First-principles data

[rev-vdW-DF2] bare silicon (001) surface with a 2×1 reconstruction, band of the Si-H stretch of SiH bonded to two Cl and Ge (one mode per cell) at the reacting site after the step SiH2Cl2(g) → SiHCl2* + H* (at neighbouring atoms of two dimers in one row (bare Ge and bare Ge)), in-plane cell area of 2.4 nm² (remark: the product may have lower forms): bond length averaged over the stretching bonds = 1.491 Å
[DFT-PBEsol] bare α-quartz SiO2(0001), closed by siloxane bridges, band of the Si-O stretch of O bonded to Hf and Si (mixed with the motion of the slab's own bonds; one mode per cell) at the reacting site after the step HfCl4 → HfCl3* + Cl*, in-plane cell area of 1.4 nm² (remark: the product may have lower forms): bond length averaged over the stretching bonds = 1.620 Å